Calculated properties

With r²SCAN+rVV10, we obtain for the (100) surface of BiSbS3 [Pnma] a γ_surf of 0.2 J m⁻².
Calculations on the (110) surface of La5AgS8 [I-4] with r2SCAN yield a γ_surf of 0.6 J m⁻².
With r2SCAN, we obtain for the (010) surface of Ba7VW8O32 [P1] a γ_surf of 0.4 J m⁻².
With r2SCAN, we obtain for a (010) slab of Ca2AuZn5 [No. 63] a γ_surf of 0.8 J m⁻².
Calculations on a (100) slab of SrNi4Sn2 [No. 140] (no spin) with PBEsol yield a γ_surf of 1.2 J m⁻².
Calculations on a (0001) slab of AlGeO2 [No. 166] with r2SCAN yield a γ_surf of 0.6 J m⁻².
Calculations on a (120) slab of ordered Cd0.25Zn0.75GeN2 [No. 1] with r²SCAN+rVV10 yield a γ_surf of 2.0 J m⁻².
With r2SCAN, we obtain for a (112) slab of Si2BAs [No. 122] a γ_surf of 1.5 J m⁻².
Calculations on a (0001) slab of Ru2Pt3 [No. 166] with r2SCAN yield a γ_surf of 1.3 J m⁻².
Calculations on the (110) surface of ZrCoCu [Imma] with r2SCAN yield a γ_surf of 2.0 J m⁻².
Calculations on a (10-1) slab of CuNiSe2 [No. 2] (no spin) with RPBE yield a γ_surf of 0.2 J m⁻².
Calculations on the (111) surface of Ca2YSbO6 [P21/c] with r2SCAN yield a γ_surf of 1.4 J m⁻².
Calculations on a (10-10) slab of potassium nonachlorodimolybdate(III) [No. 176] with r²SCAN+U+rVV10 yield a γ_surf of 0.2 J m⁻².
Calculations on a (110) slab of Li2Mg2Ag5 [No. 139] with r2SCAN yield a γ_surf of 0.8 J m⁻².
Calculations on a (110) slab of lanthanum(III) molybdate [No. 15] with r2SCAN yield a γ_surf of 0.5 J m⁻².
Calculations on the (311) surface of BiGaO4 [Cmmm] with r2SCAN yield a γ_surf of 0.6 J m⁻².
With r2SCAN, we obtain for a (130) slab of BaLaCuS3 [No. 63] a γ_surf of 0.5 J m⁻².
Calculations on the (0001) surface of Gd3YO6 [R-3] with r2SCAN yield a γ_surf of 1.3 J m⁻².
With r2SCAN, we obtain for the (201) surface of Sc5Si4 [P41212] a γ_surf of 1.5 J m⁻².
Calculations on the (103) surface of LaNi2P2 [I4/mmm] (no spin) with r2SCAN yield a γ_surf of 0.9 J m⁻².
With r2SCAN, we obtain for a (102) slab of LuNi2Si2 [No. 139] (no spin) a γ_surf of 1.9 J m⁻².
Calculations on a (101) slab of Ba2Si5N8 [No. 31] with r2SCAN (remark: perhaps lowered by a distortion) yield a γ_surf of 1.8 J m⁻².
Calculations on a (0001) slab of LaGd2Ni9 [No. 166] with r2SCAN yield a γ_surf of 1.6 J m⁻².
Calculations on a (10-11) slab of BiAlO3 [No. 160] with r2SCAN yield a γ_surf of 1.0 J m⁻².